First-principles data

## AgK2F5 in C2/c
DFT (r2SCAN) results
electron DOS mass mde: 6.9 m_e
effective conduction band density of states (300 K): 4.6e+20 cm⁻³
CB1–CB2 separation within the CBM spin channel: 0.00 eV
hole effective mass mh*: 33 m_e
density of states effective mass of holes: 14 m_e
valence band effective density of states Nv at room temperature: 1.4e+21 cm⁻³